Calculated properties

PBEsol predicts that AuPt₂Sc₃ [P4/mmm, tetragonal] has a bulk modulus of 138 GPa.
SG4 gives NbCo4Al [F-43m] (+1.5% uniaxial strain along [001]) a density of states within about 0.2 eV of the Fermi level of 1.233 states/eV per atom, an energy relative to the unstrained cell of 1.719 meV/atom and a uniaxial stress, positive in tension of 3.193 GPa.
PBEsol gives Sn₂ZnHgSb₄ [I-4, tetragonal] a volume of 32.6 Å³/atom.
SevenNet-l3i5 (machine-learned potential) predicts that ZnCdMg₂S₄ [R3m, rhombohedral] has a lowest optical phonon at the zone centre (negative if imaginary) of 37.97 cm⁻¹.
HSE06 gives SnAu₃ [P6₃/mmc, hexagonal] a calculated band gap of 0.00 eV.
PET-MAD-S 1.6 (machine-learned potential) predicts that GeSi3 [P-4m2] (at 0.5 GPa) has a volume of 20.6 Å³/atom.
r2SCAN+SOC predicts that YMgLa2 [Fm-3m] has a formation energy of 0.01 eV/atom.
PET-OMat-S (machine-learned potential) gives Ga4P2AsSb [P3m1] a shear modulus (Hill average) of 33.71 GPa, a Young's modulus (Hill average) of 85.01 GPa, an elastic constant C11 of 104.5 GPa, an elastic constant C12 of 38.24 GPa, an elastic constant C13 of 30.45 GPa and an elastic constant C33 of 126.7 GPa.